Formula & System & Method & Remark & Result \\
\hline
an isolated pair of neutral Cr and Ir atoms & lowest electronic state found, head-on collision, by centre-of-mass energy & scalar-relativistic LDA & not checked against measurements & classical turning point at 300 eV 0.847 Å; classical turning point at 1000 eV 0.639 Å; classical turning point at 3000 eV 0.4603 Å \\
elementary reaction Ru(acac)3(ads) → Ru(CH$_3$C(O)CHC(CH$_2$)O)(acac)2(ads) + H(ads) on the Ru(0001) surface & acac: acetylacetonate & r²SCAN+rVV10//rev-vdW-DF2 & this method puts whole depositions too far uphill; an adsorbed state has a lower form, perhaps behind a barrier; close to its periodic image, so may depend on the cell's size & reaction energy E$_{rxn}$, non-interacting separate adsorbates -2.33 eV \\
Y,F-codoped polar orthorhombic ZrO$_2$ (Pca2₁) with Y on 12.5% of cation sites and F on 6.25% of anion sites & fully relaxed, one Zr$_{28}$Y$_4$O$_{60}$F$_4$ SQS, uniform switching through the tetragonal P4_2/nmc structure & DFT-PBEsol & the same calculation in r2SCAN+rVV10 missed its lab check; the tetragonal structure is distorted; real films switch at far lower fields & E$_c$,int from the path's maximum slope, forward direction 13.9 MV/cm; backward intrinsic coercive field (maximum-slope estimate from the switching path) 8.8 MV/cm \\
the aqueous cleavage of the Si-H bond of Si(OH)3-H by water & 3 further explicit waters, in pure water, associative path & r²SCAN-D4/SMD//B3LYP-D4 & this method missed its lab check & ΔG$_{RC}$ relative to isolated reactants (T = 25 °C) 5.3 kJ mol⁻¹; Gibbs free energy of the first transition state (Si-O bond formation and 2 H transfers) relative to the separated reactants at 25 °C 71.8 kJ mol⁻¹; ΔG(separated reactants → intermediate adduct) at 25 °C 73.2 kJ mol⁻¹; Gibbs free energy of TS2 (Si–H bond cleavage with H transfer) relative to the separated reactants at 25 °C 80.7 kJ mol⁻¹; G$_{rel}$ of the product complex (25 °C, reference: infinitely separated reactants) -79.3 kJ mol⁻¹ \\